According to LDA, a neutral Ca vacancy (9-fold site) in Ca5Si2Bi (space group Fmmm) (32 atoms per supercell) has an electronic density of states near the Fermi level (within about 0.4 eV) of 0.316 states/eV per atom.

At the TM level, the Pt3Ti3Ge2Si (100) surface (space group Imm2) (8.3 Å thin film) (remark: doubtful: it includes the strain energy of another functional's geometry) shows a surface energy γ of 2.32 J/m2.

At the HSE06 level, a film with its surfaces parallel to the (110) planes of Cu4Pd4Mn (thickness t ≈ 11 Å (ordered-cell indices), Au substitution at the outermost Cu sites) shows a theoretical band gap of 0.00 eV.

At the r2SCAN level, In8Ag (space group I4/mmm) shows an electronic density of states near the Fermi level (within about 0.2 eV) of 0.420 states/eV per atom.